GGA-PBEsol run on AlGaPAs in Pmm2, neutral interstitial oxygen, 32-atom simulation cell finished: maximum displacement of a host atom from its unrelaxed position = 0.424 Å
GGA-PBEsol run on dicobalt boride, (101) thin film, ~8 Å thick finished: DOS near E_F (about ±0.2 eV) = 1.208 states/eV per atom, spin polarisation near the Fermi level = -57.51 %, largest local spin magnetic moment μ_spin = 1.218 μB
r²SCAN run on hexagonal cadmium telluride(10-10), slab thickness = 16.2 Å finished: ionization potential (IP) = 5.6 eV [experiment: CdTe (F-43m): ionisation energy 5.9 eV (sum of gap and electron affinity)]
GGA-PBEsol run on SrF2 in Pnma, (010) surface, 3.8 Å film finished: calculated electronic band gap = 6.9 eV